At the HSE06-D3//r2SCAN+rVV10 level, the SiHCl3 + bare wurtzite ZnO(10-10) system (adsorbed without dissociation, 0.75/nm²) (remark: not checked against measurements; at best metastable, as a reacted form is lower in r2SCAN+rVV10) shows an adsorption energy E_ads (negative = exothermic) of -2.19 eV.
At the RPBE-D3//r2SCAN+rVV10 level, RuCp2 adsorbed on GaN(0001), with three F for every four top Ga atoms (coverage 0.95 per nm², intact) (remark: not checked against measurements; the slab has an unscreened polarization field; a bond of the surface opens) shows an adsorption energy E_ads (negative = exothermic) of -1.49 eV.
At the RPBE//rev-vdW-DF2 level, TaCl5 adsorbed on Si-terminated TaSi2(10-12) precovered with 17.7 Ta per nm² (A = 1.53 nm²) (remark: the same calculation in rev-vdW-DF2 missed its lab check on clean surfaces; the surface itself rearranges; an adsorbed state may be short-lived; it may split as it lands; the layer has a lower arrangement that the search missed) shows an E_ads (negative if bound) of -4.68 eV and an adsorption energy relative to that on the clean surface (positive = destabilized) of -4.62 eV.
According to ωB97M-V//r2SCAN+rVV10, Mo(CO)6 adsorbed on Si(100)-(2×1), with one F on each dimer atom (coverage 0.85 per nm², intact) (remark: not checked against measurements) has an adsorption energy E_ads (negative = exothermic) of -0.69 eV.
According to RPBE//rev-vdW-DF2, Si-precovered Ru(0001) (12.6 Si per nm²) with adsorbed RuCl2(CO)3 (A = 1.59 nm²) (remark: the same calculation in rev-vdW-DF2 missed its lab check on clean surfaces; the surface itself rearranges; an adsorbed state may be short-lived; it may split as it lands; the layer has a lower arrangement that the search missed; the search may have missed a lower arrangement of the layer) has an E_ads (negative if bound) of -1.55 eV.
According to optB88-vdW//rev-vdW-DF2, HCOOH(ads) on CH2CHCH2-precovered Ir(211) with a CH2CHCH2 areal density of 1.8 × 10^14 cm⁻² (A = 1.09 nm²) (remark: the same calculation in rev-vdW-DF2 missed its lab check on clean surfaces) has an E_ads (negative if bound) of -1.11 eV and an adsorption energy relative to that on the clean surface (positive = destabilized) of 0.02 eV.
According to optB88-vdW//rev-vdW-DF2, HCOOH(ads) on PF3-precovered Rh(111) with a PF3 areal density of 3.0 × 10^14 cm⁻² (A = 1.01 nm²) (remark: the same calculation in rev-vdW-DF2 missed its lab check on clean surfaces) has an E_ads (negative if bound) of -0.89 eV.
According to rev-vdW-DF2//r2SCAN+rVV10, ZrCl4 adsorbed on amorphous Si3N4 with 4.3 F and 4.3 NH per nm² (adsorbed without dissociation, 0.86/nm²) (remark: not checked against measurements; one small patch, and a learned potential made the glass; the surface is metastable, as it has a lower form) has an adsorption energy E_ads (negative = exothermic) of -0.80 eV.
At the r2SCAN+rVV10//rev-vdW-DF2 level, HCl adsorbed on Si-terminated tetragonal WSi2(112) precovered with 12.1 F per nm² (1.24 nm² cell) (remark: the same calculation in rev-vdW-DF2 missed its lab check on clean surfaces; the surface itself rearranges; the layer has a lower arrangement that the search missed; the search may have missed a lower arrangement of the layer; may include a further rebuilding of the surface) shows an E_ads (negative if bound) of -0.30 eV and an adsorption energy relative to that on the clean surface (positive = destabilized) of -0.01 eV.
According to rev-vdW-DF2, Co(Me-amd)2 adsorbed on Si-terminated CoSi2(111) precovered with 6.1 I per nm² (1.49 nm² cell, Me-amd: N,N'-dimethylacetamidinate) (remark: this method missed its lab check on clean surfaces; an adsorbed state may be short-lived; the search may have missed a lower arrangement of the layer) has an E_ads (negative if bound) of -1.15 eV.
At the r2SCAN+rVV10 level, CH4 on the fully Ge–H terminated Ge(111) surface (adsorbed without dissociation, 0.80/nm²) (remark: not checked against measurements) shows an adsorption energy E_ads (negative = exothermic) of -0.09 eV.
According to optB88-vdW//rev-vdW-DF2, chlorine adatom on Si-terminated Mo3Si(110) bearing 8.9 preadsorbed chlorine atoms per square nanometre (A = 1.35 nm²) (remark: the same calculation in rev-vdW-DF2 missed its lab check on clean surfaces; the layer rearranges into a higher form than its reference, and a lower one may exist) has an E_ads (negative if bound) of -2.03 eV and an adsorption energy relative to that on the clean surface (positive = destabilized) of 1.29 eV.
According to RPBE-D3//r2SCAN+rVV10, aniline adsorbed on diamond(111), with one H on each top C atom (coverage 1.14 per nm², intact) (remark: not checked against measurements) has an adsorption energy E_ads (negative = exothermic) of -0.48 eV.
At the HSE06-D3//r2SCAN+rVV10 level, Zr(NMe2)4 adsorbed on a free monolayer of WS2 (coverage 0.72 per nm², intact) (remark: not checked against measurements) shows an adsorption energy E_ads (negative = exothermic) of -1.23 eV.
At the r2SCAN+rVV10 level, Pt(MeCp)Me3 adsorbed on fluorinated anatase TiO2(101), with 5.2 terminal F and 5.2 bridging F per nm² (adsorbed without dissociation, 0.86/nm²) (remark: not checked against measurements; the gap nearly closes, so it's sensitive to the cell and method) shows an adsorption energy E_ads (negative = exothermic) of -0.79 eV.
According to r2SCAN+rVV10//rev-vdW-DF2, Sc(Me-amd)3 adsorbed on Al/Sc-terminated Al3Sc(111) precovered with 6.9 CH3 per nm² (2.03 nm² cell, Me-amd: N,N'-dimethylacetamidinate) (remark: the same calculation in rev-vdW-DF2 missed its lab check on clean surfaces) has an E_ads (negative if bound) of -0.92 eV.
According to HSE06-D3//r2SCAN+rVV10, HCOOH on fluorinated bixbyite In2O3(111) (3.4 bridging F/nm²) (adsorbed without dissociation, 0.56/nm²) (remark: not checked against measurements; at best metastable, as a reacted form is lower in r2SCAN+rVV10; a bond of the surface opens) has an adsorption energy E_ads (negative = exothermic) of -1.33 eV.
According to RPBE//rev-vdW-DF2, H2 on the Si-terminated PtSi(011) surface (axes b < a < c) with a precoverage of 15.8 Si per nm² (A = 1.58 nm²) (remark: the same calculation in rev-vdW-DF2 missed its lab check on clean surfaces; the search may have missed a lower arrangement of the layer) has an E_ads (negative if bound) of 0.03 eV.
According to RPBE//rev-vdW-DF2, atomic I adsorbed on Si-terminated tetragonal MoSi2(112) precovered with 6.5 I per nm² (A = 1.24 nm²) (remark: the same calculation in rev-vdW-DF2 missed its lab check on clean surfaces; the surface itself rearranges; the layer rearranges into a higher form than its reference, and a lower one may exist; the layer has a lower arrangement that the search missed) has an E_ads (negative if bound) of -0.84 eV and an adsorption energy relative to that on the clean surface (positive = destabilized) of 1.49 eV.
At the r2SCAN+rVV10//rev-vdW-DF2 level, N2H4 adsorbed on Mo(110) precovered with 1.1 C6H6 per nm² (1.75 nm² cell) (remark: the same calculation in rev-vdW-DF2 missed its lab check on clean surfaces) shows an E_ads (negative if bound) of -1.62 eV.
At the r2SCAN+rVV10//rev-vdW-DF2 level, CH3NCH2 adsorbed on Si-terminated MnP-type RhSi(011) (axes b < a < c) precovered with 12.6 Si per nm² (1.58 nm² cell) (remark: the same calculation in rev-vdW-DF2 missed its lab check on clean surfaces; the surface itself rearranges; the search may have missed a lower arrangement of the layer) shows an E_ads (negative if bound) of -2.44 eV and an adsorption energy relative to that on the clean surface (positive = destabilized) of -0.79 eV.
According to optB88-vdW//rev-vdW-DF2, IrF6 adsorbed on Si-terminated IrSi(011) (axes b < a < c) precovered with 7.6 CH3 per nm² (A = 1.57 nm²) (remark: the same calculation in rev-vdW-DF2 missed its lab check on clean surfaces; the layer rearranges into a higher form than its reference, and a lower one may exist) has an E_ads (negative if bound) of -3.15 eV.
At the ωB97M-V//r2SCAN+rVV10 level, MeOH adsorbed on α-cristobalite SiO2(101) with 4.9 Si-H per nm² (coverage 0.61 per nm², intact) (remark: not checked against measurements) shows an adsorption energy E_ads (negative = exothermic) of -0.34 eV.
According to HSE06-D3//r2SCAN+rVV10, BCl3/AlN(0001) with OH and H2O on the top-layer Al atoms in a 3:1 ratio (adsorbed without dissociation, 1.00/nm²) (remark: not checked against measurements; the slab has an unscreened polarization field; the surface is metastable, as it has a lower form; a bond of the surface opens) has an adsorption energy E_ads (negative = exothermic) of -2.04 eV.